Calculated properties

HCl/In2O3(111) (bixbyite phase, coverage 3.4 nm⁻², clean starting surface), surface unit cell of 1.78 nm² / RPBE//r²SCAN+rVV10 / shift of the vacuum level from the unmodified surface (against the potential deep in the slab): 0.58 eV
HF-dosed SiO2 (0001) surface (α-quartz, initially 9.7 geminal Si-OH per nm²) after adsorption of 4.2 HF per nm², surface unit cell of 1.44 nm² / r²SCAN+rVV10 (remark: a rebuilt layer, which a real surface needn't reach) / shift of the vacuum level from the unmodified surface (against the potential deep in the slab): -0.49 eV
initially bare wurtzite ZnO(10-10) with 0.7 O per 100 Å² each replaced by 2 Br, surface unit cell of 1.34 nm² / HSE06//r²SCAN+rVV10 / shift of the vacuum level from the unmodified surface (against the potential deep in the slab): 0.30 eV
rearranged form of bare monoclinic HfO2(001), after replacing 5.7 O per nm² by S, surface unit cell of 1.05 nm² / rev-vdW-DF2//r²SCAN+rVV10 (remark: a rebuilt layer, which a real surface needn't reach) / shift of the vacuum level from the unmodified surface (against the potential deep in the slab): 0.76 eV